Calculated properties

Compound & Space group & Case & Method & E_form [eV] \\
\hline
MgNi2Bi4 & Cmcm & point defect V_Ni^{0}, Wyckoff 4c, x = 0, y = 0.4, z = 0.25, nickel-rich & r²SCAN+rVV10 & 0.62 \\